First-principles data

Crystal & Space group & System & Theory & Peak p-type ZT at 900 K with the lattice thermal conductivity scaled from 300 K \\
\hline
In$_{3}$S$_{2}$ & C2/m & temperature: 300 & derived from AMSET without the carriers' screening of phonons (r2SCAN's bands fitted to HSE06's, with spin-orbit coupling), and from the phonons' Boltzmann equation (r2SCAN) & 0.84 \\
YAgTe$_{2}$ & P3m1 & temperature: 300 & derived from AMSET without the carriers' screening of phonons (r2SCAN's bands fitted to HSE06's, with spin-orbit coupling), and from the phonons' Boltzmann equation (r2SCAN) & 1.55 \\
ScGeSbTe$_{4}$ & Pnma & - & derived from AMSET without the carriers' screening of phonons (r2SCAN's bands fitted to HSE06's, with spin-orbit coupling), and from the phonons' Boltzmann equation (r2SCAN+rVV10) & 0.9 \\
ZrBr$_{2}$ & P6$_{3}$/mmc & temperature: 300 & derived from AMSET without the carriers' screening of phonons (r2SCAN's bands fitted to HSE06's, with spin-orbit coupling), and from the phonons' Boltzmann equation (r2SCAN+rVV10) & 0.78 \\